- Cl-covered Si(001)-2×1, strained by −3.0% in its plane, reaction SiCl2(g) + Cl* → SiCl3* (insertion in a surface bond) at a surface Si atom, 2.22 nm² cell: transition-state theory on ωB97M-V//r²SCAN+rVV10 (remark: not checked against measurements) log10 of the rate of crossing the barrier in s⁻¹ (from the gas at 1 Torr, per free site, 400 °C) -2.0, log10 of the rate of crossing the barrier in s⁻¹ (from the gas at 1 Torr, per free site, 600 °C) -1.2, log10 of the rate of crossing the barrier in s⁻¹ (from the gas at 1 Torr, per free site, 800 °C) -0.7, log10 of the rate of crossing the barrier in s⁻¹ (from the gas at 1 Torr, per free site, 1000 °C) -0.3, log10 of the rate constant of crossing the barrier in s⁻¹ (from the adsorbed state, 400 °C) 6.6, log10 of the rate constant of crossing the barrier in s⁻¹ (from the adsorbed state, 600 °C) 7.7